DFT results

Compound  Space group  System  Functional  Remark  Result
gas-phase oxidative addition Ru(dmbd)(CO)2 + Si2H6 → Ru(SiH3)2(dmbd)(CO)2  -  dmbd: 2,3-dimethylbutadiene  PBE0-D3(BJ)//ωB97X-D3(BJ)  the same calculation in ωB97M-V missed its lab check on activation energies  activation enthalpy at 298 K relative to the separated reactants on the singlet surface -32.3 kJ mol⁻¹
isolated slab with 8 metal-atom layers built from bulk ferroelectric Pca21 Hf0.5Zr0.5O2 in the (101) orientation  -  spontaneous polarization along c, Hf/Zr/Hf/Zr plane sequence, 2 OH⁻/37 Å² added to the + face, 2 H⁺/37 Å² to the − face  one-shot HSE06 on r²SCAN+rVV10 orbitals and geometries  this method missed its lab check; it may have no barrier to the lower form; sensitive to the arrangement of H; only metastable; the k-mesh can miss a band edge  bulk-based ionization potential (IP) of the positive polar face 6.61 eV; IP (bulk VBM, P⁻ surface) 6.04 eV
distorted cubic TaN(100) without adsorbates  -  C atom (in C6H15NSi; bonded to 3 H and C; one of 4 alike) of reacted SiH3(NiPr2) (split into C6H16NSi (on N and Ta) and H (on Ta)), adsorption density 0.65 nm⁻²  r²SCAN ΔSCF on r²SCAN+rVV10 geometries  not checked against measurements; the thin slab distorts; the surface is metastable, as it has a lower form; the slab is probably too thin, so it may be 0.4 eV off; other products may be lower; the hole is probably overscreened in this small cell  vacuum-referenced C 1s binding-energy shift (work function of the adsorbate-free surface added) vs. gas-phase SiH3(NiPr2) (C bonded to 3 H and C) -1.25 eV; core-hole screening contribution to the C 1s XPS shift from C coordinated to 3 H and C in SiH3(NiPr2) vapor with the pre-adsorption surface work function added -1.53 eV
5-layer stack of MoS2 in AbA BcB CaC AcA CaC stacking  -  stacking written from the bottom layer up, anion sites capitalized  rev-vdW-DF2  not checked against measurements  perpendicular separation of neighbouring atomic planes across the gap between layers 1 and 2 from the bottom 3.017 Å; perpendicular separation of neighbouring atomic planes across the gap between layers 2 and 3 from the bottom 3.016 Å; perpendicular separation of neighbouring atomic planes across the gap between layers 3 and 4 from the bottom 3.040 Å; perpendicular separation of neighbouring atomic planes across the gap between layers 4 and 5 from the bottom 3.041 Å
W  Im-3m  substitutional Mg on the W site at the 1/2⟨111⟩ screw dislocation, dislocation with b = 1/2⟨111⟩ lying along ⟨111⟩, defect–image distance 8.2 Å along the line  PBEsol  the same calculation in r2SCAN missed its lab check  binding energy to the dislocation (positive = attractive) 0.43 eV
Mo (110), bare  -  reaction C4H9S* → C4H8 + SH* at a full inhibitor layer of butanethiol (bound by BuSH → C4H9S* + ½ H2; 5.9 per nm²), 1.54 nm² surface unit cell  RPBE//r²SCAN+rVV10  r2SCAN+rVV10 missed its lab check on layers' densities and losses  reaction energy to the adsorbed products 0.47 eV; ΔE_rxn to the separated products -0.17 eV; by-product desorption energy -0.64 eV
Al2Lu  Fd-3m  Lu_Al–V_Al defect complex  RPBE  the same calculation in r2SCAN missed its lab check on diffusion in compounds  defect formation energy (effective), E_f^eff, for the on-stoichiometry crystal at 300 °C 2.62 eV
In2O3 (bulk)  Ia-3  etch reaction 1/2 In2O3(s) + 3 CH3OH(g) → In(OCH3)3(g) + 1.5 H2O(g)  RPBE//r²SCAN+rVV10  only r2SCAN+rVV10 has a lab check's verdict  energy of the overall reaction per atom removed 1.62 eV
amorphous In-Ga-O with In:Ga = 3:1  -  Ga atom (bonded to 4 O; 3.91 Å from the defect) at interstitial H (charge -1; as H on metal; nearest metals In at 1.8 Å, In at 1.9 Å, Ga at 3.1 Å, In at 3.2 Å and In at 3.4 Å)  r2SCAN  not checked against measurements; a learned potential made the glass; usually not the lowest form at this charge; includes a lasting rearrangement of the glass; without the cell's charged background, about 0.2 eV higher per unit of positive charge; with the core hole its sign may differ  initial-state chemical shift of the Ga 1s binding energy from its mean in the defect-free film -0.20 eV; initial-state Ga 1s core-level binding energy shift relative to the same atom in the defect-free structure -0.25 eV
single Sn adatom on a free-standing h-BN monolayer containing a single B vacancy  -  relaxed adsorbed position, 71 atoms per periodic cell of the sheet  r²SCAN+rVV10  -  HOMO energy relative to the vacuum level on the atom's side -5.74 eV; LUMO energy relative to the vacuum level on the atom's side -4.63 eV
amorphous HfO2 sandwiched between TaN(001) electrodes with 4.8 additional O atoms/nm²  -  Ta atom (bonded to 5 N at 1.98 to 2.40 Å and 1 O at 2.23 Å; 2.0 Å from the defect's centre; in the electrode's outer plane) at an O vacancy (2.0 Å into the amorphous HfO2 from the electrode's outer plane) in a stack  PBEsol ΔSCF on r²SCAN geometries  atoms' shifts narrowly missed their lab check; one small model of the interface; the stack has a lower, rebuilt form; includes a wider rearrangement of the stack; atoms move off their sites; a lower structure may be missing  ΔE_B(Ta 4f) relative to TaF5 vapor (solid referred to the Fermi level, vapor to the vacuum level) -11.30 eV; Ta 4f XPS peak shift on the binding-energy scale, measured from the mean position inside the defect-free electrode 0.09 eV; Ta 4f binding energy shift due to initial-state effects, relative to the line averaged over the electrode interior before the defect is introduced 0.05 eV; total minus initial-state Ta 4f core-level shift, both measured from the mean line inside the electrode in the defect-free model 0.04 eV
bare GaN(10-10)  -  etch step CHF3(g) → CF2 (near the surface, with no covalent bond to it) + F (on 1 Ga) + H (on 1 N) (CHF3 breaking its C-F bond), 0.99 nm² cell  HSE06-D3(BJ)//r²SCAN+rVV10  not checked against measurements  adsorption energy of the pre-reaction complex (negative if exothermic) -0.48 eV; product energy minus the sum of the isolated reactant energies -0.06 eV
gaseous RhCp(C2H4)(CO)  -  name: carbonyl(cyclopentadienyl)(ethylene)rhodium  ωB97X-D3(BJ)  -  net Hirshfeld charge on the Rh atom 0.29 e; sum of Hirshfeld atomic charges over the C5H5 ligand -0.10 e; ethylene ligand charge (Hirshfeld) -0.12 e; CO ligand charge (Hirshfeld) -0.08 e
one Al atom on free-standing graphene with a 21.8° tilt boundary of pentagons and heptagons  -  -  r²SCAN+rVV10  this method missed its lab check  E_bind at the most favourable binding site, free-atom reference, positive when bound 1.84 eV; E_TS (through-sheet penetration, free atom = 0) 3.39 eV; energy at the most stable site relative to bulk Al 1.90 eV; transition-state energy of through-layer migration, bulk aluminum as reference 7.12 eV; energy relative to an adatom on the pristine sheet at its deepest site -0.76 eV; transition-state energy for passing through the sheet, relative to an adatom on the pristine sheet 4.46 eV
hydroxylated hexagonal La2O3(0001) (10.0 OH/nm²)  -  reaction HfCl4 → HfCl3* + Cl*, 10 Pa gas pressure, 1.20 nm² cell  transition-state theory on rev-vdW-DF2//r²SCAN+rVV10  this method missed its lab check on sticking probabilities; includes a rearrangement of the surface; other bonds change too; the product can fall back, so it assumes a further step that takes 1 s; the slab has a lower form; the surface has many forms, and lower ones may exist  log₁₀ of the net reaction rate per surface site (s⁻¹) at 150 °C, side reactions ignored 3.3; log₁₀ of the net reaction rate per surface site (s⁻¹) at 250 °C, side reactions ignored 2.9; log₁₀ of the net reaction rate per surface site (s⁻¹) at 350 °C, side reactions ignored 2.7; log₁₀ of the net reaction rate per surface site (s⁻¹) at 450 °C, side reactions ignored 2.5
CH3CH(CH)OH(ads) → CH3C(CH)OH(ads) + H(ads) on the Rh(111) surface  -  -  harmonic transition-state theory on RPBE//rev-vdW-DF2  -  log10 k_f(200 °C) in s⁻¹ 9.8; log10 k_f(300 °C) in s⁻¹ 10.4; log10 k_f(400 °C) in s⁻¹ 10.9; log10 of the reverse rate constant in s⁻¹ at 300 °C, per site at unit coverages 8.1
the first transition state in the aqueous cleavage of the Si-O bond of Si(OSiH3)(OH)2-OSiH3 (a cluster model of SiO2) by water (helped by acetic acid)  -  3 further explicit waters, etchant at 1 mol/L, associative path; at this point: Si-O forms  B3LYP-D4/C-PCM  -  d(Si–O) for the bond to the leaving group 1.704 Å; imaginary-mode frequency ν_i (magnitude) 107 cm-1; length of the forming Si–O bond 2.241 Å; bond angle between the attacking and departing groups 177 degrees
dehydrated a-SiO2 (strained, exposed Si sites, 1.4 free OH nm⁻²)  -  C atom (bonded to 2 H, C and S) of intact adsorbed HexSH, adsorption density 0.69 nm⁻²  PBEsol ΔSCF on r²SCAN+rVV10 geometries  its lab check passed, but had no case like this; one small patch, and a learned potential made the glass; the surface is metastable, as it has a lower form  C 1s core-electron binding energy (CEBE) from the adsorbate-free substrate's vacuum level on a scale anchored to one measured line 292.11 eV
W3 cluster adsorbed on the clean (-111) surface of monoclinic HfO2  -  best structure from the search, no reaction with the substrate  rev-vdW-DF2  the same calculation in r2SCAN+rVV10 missed its lab check; rests on an intact structure that is metastable against reacting with the surface; the flat form isn't level  binding energy per atom relative to isolated adatoms (positive = bound) 2.53 eV; energy to remove one atom from the cluster as an isolated adatom 3.83 eV; formation energy per atom relative to the bulk metal 3.57 eV; E_b/n relative to isolated gas-phase atoms (positive = bound) 5.16 eV
an isolated pair of neutral Mg and Sr atoms  -  lowest electronic state found, head-on collision, by centre-of-mass energy  scalar-relativistic PBE0  not checked against measurements  classical turning point at 1 eV 2.800 Å; classical turning point at 3 eV 2.291 Å; classical turning point at 10 eV 1.718 Å; classical turning point at 30 eV 1.351 Å; classical turning point at 100 eV 0.994 Å; classical turning point at 300 eV 0.717 Å
a-In–Ga–Zn–O with cation ratio In:Ga:Zn = 1:3:6  -  O vacancy holding one H (charge 0; as H on metal; the missing O was bonded to 2 In, 1 Ga and 1 Zn; nearest metals In at 1.9 Å, Zn at 2.0 Å, Ga at 2.6 Å, In at 2.6 Å and Zn at 3.0 Å)  r2SCAN  not checked against measurements; a learned potential made the glass; this form is never the stable one in HSE06  second-moment width √M_2 of the full In, Ga and H ESR hyperfine envelope 104.7 mT; standard deviation of the full EPR spectrum due to In, Ga and H hyperfine splittings excluding the largest-contributing nucleus 15.9 mT; participation ratio (PR) of the spin density as a fraction of a roughly 150-atom cell 0.037
RuAl  Pm-3m  free-standing 1.04 nm thick (100) film, 7 atomic layers, both faces Al-terminated, with 5.6 H atoms/nm² adsorbed in an ordered layer on the top face, 300 K, current along [010]  PBEsol on rescaled r²SCAN geometries  not checked against measurements  width-normalized ballistic conductance 10.6 G₀/nm; ballistic conductance per unit area 0.790 ×10¹⁵ S/m²; ballistic conductance per unit area normalised by its bulk value 0.617; conductivity normalised by its bulk value at the same constant τ 0.498; G_bal/G_bal,clean along the same crystal direction 0.980
gas-phase reaction RhH(PF3)4 → RhH(PF3)3 + PF3  -  -  RPBE//PBE0-D3(BJ)  not checked against measurements  ΔH_rxn at 298 K 77.3 kJ mol⁻¹
Co substituting for one Ir atom 4.6 Å beneath the stepped Ir(211) surface  -  -  BEEF-vdW on rescaled rev-vdW-DF2 geometries  the same calculation in rev-vdW-DF2 missed its lab check on pure metals  energy of substituting an atom from ferromagnetic solid cobalt for iridium, with the removed atom going to solid iridium 0.16 eV
a-In–Ga–Zn–O with cation ratio In:Ga:Zn = 3:1:2  -  H atom (neighbours Zn at 1.68 Å (which has 3 O), In at 1.92 Å (5 O); nearest O at 2.49 and 2.64 Å) at interstitial H (charge -1; as H on metal; nearest metals Zn at 1.7 Å, In at 1.9 Å, Ga at 2.4 Å, Zn at 3.2 Å and In at 3.3 Å)  r2SCAN  such values missed their lab check, which had only other elements; a learned potential made the glass; usually not the lowest form at this charge  ²H QCC (C_Q) 0.062 MHz; EFG asymmetry parameter η 0.26
β-Ga2O3(010) slab with a fluorinated surface holding 11.6 F per nm²  -  reaction Ga* + F* + CH3SH(g) → Ga(SCH3)* + HF(g) at a top Ga atom (originally bonded to 3 F and 2 O), surface unit cell of 1.37 nm²  ωB97M-V//r²SCAN+rVV10  not checked against measurements; the surface is metastable, as it has a lower form  ligand uptake energy (negative = exothermic) -0.86 eV
loss of one H atom from adsorbed AlHF2 to the Al/Ni-terminated NiAl(110) surface, leaving AlF2* and H*  -  -  optB88-vdW//rev-vdW-DF2  the same calculation in rev-vdW-DF2 missed its lab check  activation energy from the adsorbed reactant 0.07 eV; E_a,app (from the gas-phase reactant) -1.78 eV
isolated neutral Na–Hf atom pair  -  lowest-energy state found, zero impact parameter, as a function of c.m. collision energy  scalar-relativistic ωB97M-V  not checked against measurements; lacks spin-orbit coupling, which matters here  classical turning point at 1 eV 2.334 Å; classical turning point at 3 eV 1.966 Å; classical turning point at 10 eV 1.583 Å; classical turning point at 30 eV 1.288 Å; classical turning point at 100 eV 0.980 Å
gaseous Mn(allyl)  -  name: (allyl)manganese  B2GP-PLYP-D3(BJ)//ωB97X-D3(BJ)  not checked against measurements  IE_v 6.93 eV; ionization energy (adiabatic) 6.72 eV; vertical electron affinity 0.58 eV; EA_ad 0.79 eV; vertical photodetachment energy of the anion 1.12 eV
N occupying the oxygen site in amorphous 4:2:3 In-Ga-Zn oxide  -  averaged across sites  HSE06 (relaxed in HSE06)  a learned potential made the glass; not checked against measurements, and a related check on crystals missed  (+/0) thermodynamic transition level below the conduction band edge 0.78 eV; (0/-) thermodynamic transition level below the conduction band edge 0.74 eV; (+/-) thermodynamic transition level above the valence band edge 1.49 eV; (+/0) thermodynamic transition level above the valence band edge 1.48 eV; (0/-) thermodynamic transition level above the valence band edge 1.52 eV
isolated neutral H–N atom pair  -  for the lowest state found, signed by the polarity of the nitrogen end  scalar-relativistic r²SCAN  -  electric dipole moment μ(r = 0.6 Å) -1.65 D; electric dipole moment μ(r = 0.7 Å) -1.66 D; electric dipole moment μ(r = 0.8 Å) -1.64 D; electric dipole moment μ(r = 0.9 Å) -1.61 D
gaseous AlH2(AsH3)  -  name: (arsine)dihydridoaluminium  r²SCAN-D4//ωB97X-D3(BJ)  not checked against measurements  IE_v 6.89 eV; ionization energy (adiabatic) 6.14 eV; vertical electron affinity 0.43 eV; EA_ad 0.87 eV; vertical photodetachment energy of the anion 1.16 eV